1. Mn2FeNi [Pmm2, no. 25]: r2SCAN meta-GGA electronic density of states near the Fermi level (within about 0.2 eV) 1.058 states/eV per atom, average Fermi velocity 2.298 10⁵ m/s
2. Ti3RuZnCd [I4/mmm, no. 139]: GGA-PBEsol longitudinal wave speed cL in a polycrystal 5.410 km s⁻¹, isotropic aggregate VS 2.778 km s⁻¹, ΘD (elastic) 369.7 K
3. rhombohedral Bi: HSE12s electronic density of states near the Fermi level (within about 0.2 eV) 0.047 states/eV per atom
4. BeZnPb2P2As2 [P1]: r2SCAN+SOC formation enthalpy -0.09 eV atom⁻¹
5. NaLiScMnSe4 [P2/m, no. 10]: HSE06 hybrid DFT electronic density of states near the Fermi level (within about 0.4 eV) 0.181 states/eV per atom, spin polarization around the Fermi energy 90.13 %, max. atomic spin moment ms 4.342 μ_B, energy of mixing ΔE_mix (reference states: Li2ScMnSe4 and Na2ScMnSe4, both in space group P2/m) 15.79 meV atom⁻¹
6. BaTa2As2O11 [R-3m]: GW (G0W0@HSE06) calculated bandgap energy 5.25 eV
7. P2Te [P21/m], on the lattice of P2Se: rev-vdW-DF2 calculated bandgap energy 0.00 eV
8. Ni2PdIn [P4/mmm]: HSE12s electronic density of states near the Fermi level (within about 0.2 eV) 0.321 states/eV per atom, spin polarization around the Fermi energy -2.55 %, max. atomic spin moment ms 0.990 μ_B